initially clean Si(100)-p(2×2) with buckled dimers after adsorption of 10.2 I atoms per nm², reaction I(g) → I(surface), surface unit cell of 1.18 nm² / HSE06//r2SCAN+rVV10 (remark: r2SCAN+rVV10 missed its lab check on metals; a rebuilt layer, which a real surface needn't reach) / mean reaction energy (from zero up to this coverage): -2.08 eV
Si-O bond breaking by HF(aq) in SiO2 modeled as a Si(OH)2F-OSi(OH)3 cluster, no extra explicit waters, [etchant] = 1 mol/L, by an associative mechanism / B3LYP-D4/C-PCM (remark: this method missed its lab check) / Gibbs energy rise at 25 °C (between the two points that set ωB97M-V's barrier): 105.7 kJ/mol
bixbyite In2O3 in Ia-3, F on O's site next to Zn on In's site, in its lowest form at each charge / DD-r2SCAN (remark: the supercell may bias an open shell's anisotropy; not checked against measurements) / slope of the formation energy with tensile biaxial strain in the (001) plane (charge +1, Fermi level at the valence band top, minimum over orientations): -19 meV/% / slope of the formation energy with tensile biaxial strain in the (001) plane (charge +1, Fermi level at the valence band top, maximum over orientations): 80 meV/% / slope of the formation energy with tensile strain under uniaxial stress along [110] (charge +1, Fermi level at the valence band top, minimum over orientations): -16 meV/% / slope of the formation energy with tensile strain under uniaxial stress along [110] (charge +1, Fermi level at the valence band top, maximum over orientations): 64 meV/%
amorphous InGaZnO4 with 6.9 OH/nm², band of the bend of OH bonded to Ga and Si (the higher in wavenumber of 2 such; one mode per cell) at the reacting site after the step O-SiH2(NHtBu)* + H2O → O-SiH2(OH)* + tBuNH2 (earlier: SiH2(NHtBu)2 binds at O-H and loses NHtBu as tBuNH2), 1.2 nm² supercell / rev-vdW-DF2 (remark: such values missed their lab check in r2SCAN+rVV10; one small patch, and a learned potential made the glass; the product may have lower forms) / harmonic wavenumber: 891 cm-1
α-cristobalite SiO2(101) surface with 4.9 single silanol groups per nm², band of the Si-O stretch of OH bonded to Si (one mode per cell) at the reacting site after the step O-Hf(C5H5)(NMe2)(OH)* + H2O → O-Hf(C5H5)(OH)2* + HNMe2 (earlier: HfCp(NMe2)3 binds at O-H and loses NMe2 as HNMe2, then H2O replaces the grafted group's NMe2 with OH, releasing HNMe2), 1.6 nm² supercell / rev-vdW-DF2 (remark: the product may have lower forms) / mean length of the stretching bonds: 1.632 Å
elementary step SiH4(ads) + Cl(ads) → SiH3(ads) + HCl(ads) on NiSi(111) (Ni/Si termination) precovered with 6.9 Cl atoms/nm², 1.16 nm² surface supercell / rev-vdW-DF2 (remark: this method missed its lab check on clean surfaces' barriers; the surface itself rearranges; DFT didn't follow the whole path) / reverse activation barrier from the separately adsorbed products: 1.19 eV
beta-gallia in C2/m, interstitial Li neighboring a Be atom occupying a Ga lattice site, charge +1, spin 1/2, on the Ga site with 4 O at a mean 1.84 Å, about Cs symmetry, nucleus: O with 1 Li at 1.97 Å and 2 Ga at 2.07 to 2.08 Å, with the most spin / r2SCAN on HSE06 geometries (remark: in a test radical the isotropic part was over 25% off the all-electron value) / isotropic ¹⁷O hyperfine coupling a: -92.6 MHz / axial ¹⁷O hyperfine coupling b (A∥ = a + 2b): -115 MHz
bare Ir(111), C atom (in CO; bonded to O, and to Ir of the surface; one of 2 alike) of reacted dicobalt hexacarbonyl tert-butylacetylene (split into C10H9Co2O4 (on Ir), 2 × CO (on Ir) and H (on Ir)), coverage 0.63 per nm² / r2SCAN+rVV10 (remark: other products may be lower) / bond length C-O: 1.15 Å / bond length C-Ir (to the surface): 1.84 Å / height above the adsorbate-free surface's top heavy atom: 2.0 Å
In-Ga-O in the amorphous phase (In:Ga at. ratio 1:1), Ga atom (bonded to 4 O; 3.64 Å from the defect) at an O vacancy holding two H (charge 0; as two H on metals; the missing O was bonded to 3 Ga; nearest metals Ga at 1.6 Å, Ga at 2.1 Å, Ga at 2.4 Å, In at 3.3 Å and Ga at 3.4 Å) / HSE06 on r2SCAN geometries (remark: such values missed their lab check; a learned potential made the glass; includes a lasting rearrangement of the glass) / quadrupole coupling C_Q of ⁷¹Ga: 17.2 MHz
cadmium-doped ZnO, hexagonal BN-like polymorph with planarity enforced, 25% cation-site doping, ε_xx = ε_yy = -3% referred to the wurtzite phase's (0001) plane, one SQS realization, Zn36Cd12O48 / DFT-PBEsol (remark: not checked against measurements) / energy relative to the wurtzite film: 314.5 meV per formula unit
In-Ga-O in the amorphous phase (In:Ga at. ratio 1:5), O atom (of a hydroxyl; neighbours Ga at 1.84 Å (which has 4 O), In at 2.15 Å (6 O); H at 0.987 Å; 0.99 Å from the defect) at interstitial H (charge +1; as a hydroxyl; nearest metals Ga at 2.2 Å, Ga at 2.5 Å, In at 2.6 Å, Ga at 2.8 Å and Ga at 3.0 Å) / HSE06 ΔSCF on r2SCAN geometries (remark: a learned potential made the glass; without the cell's charged background, about 0.2 eV higher per unit of positive charge) / core-level O 1s binding-energy shift (relative to its element's mean in the defect-free film): 1.42 eV
fluorine-terminated m-HfO2(-111) with a F surface density of 18.3 nm⁻², ligand transfer F* + SiHCl(CH3)2 → H* + SiFCl(CH3)2, which hands H to a top Hf atom (originally bonded to 5 F and 3 O), surface unit cell of 1.31 nm² / r2SCAN+rVV10 (remark: not checked against measurements; the product has a lower form; the starting site has a lower form; the surface is metastable, as it has a lower form) / reaction energy (from the separated reactants to the separated products): 0.79 eV / desorption energy of the gaseous product: 0.55 eV